DFT results

Cd4SSe2Te in Pm by DFT-PBEsol => cell volume per atom 28.8 Å^3/atom
C2NbSi in P3m1, Ga_Si defect (site 2 of 2), 25% Ga by revTPSS => N(E) within ~0.4 eV of E_F 0.293 states/eV per atom
N6Sc5Y in P-3m1, V_Sc^{0} defect (site 2 of 3), 36-atom cell, from the pure elements by DFT-PBEsol => ΔE_f 9.86 eV
MoNi, (101) film, about 11 Å thick ({111} on the underlying cubic axes) by DFT-PBEsol => unit cell dimension a 2.609 Å, b-axis length 4.561 Å, mean NN distance 2.560 Å, vertical distance between the top and bottom atoms 8.466 Å
cubic AsGa, (110) slab, 10.2 Å film by PET-OMat-S+D3(BJ) (machine-learned potential) => specific surface energy 0.80 J m⁻² [observed: surface energy 0.87 J/m² ((110) face, fracture energy, fracture experiments)]
CaF2-type CoSi2, (110) slab, 7.6 Å film by DFT-PBEsol => N(E) within ~0.2 eV of E_F 0.690 states/eV per atom
AlB3N4 in Pm, Hg_Al defect, 1 in 4 by rev-vdW-DF2 => unit cell dimension a 4.521 Å, b-axis length 2.603 Å, c-axis length 5.505 Å, average distance from the impurity site to the 4 nearest atoms 2.194 Å, change in average atomic volume 5.268 %
Cu4Ni in R-3m, (10-11) slab, 8.6 Å film by MACE-MPA-0 (machine-learned potential) => specific surface energy 1.66 J m⁻²
Li2CuMoWO8 in P1 by HSE03 (remark: doubtful) => theoretical max. energy gap near E_F 3.012 eV
ordered MoTe1.5S0.5 in Cm, sheet, 3 layers by DFT-r2SCAN (remark: doubtful) => ionization potential 3.99 eV
AgAuIn in F-43m by PET-OMat-S (machine-learned potential) => formation enthalpy -0.10 eV/atom
Bi3SbSeTe5 in Cm, (010) slab, 6.5 Å film by DFT-PBEsol => specific surface energy 0.41 J m⁻²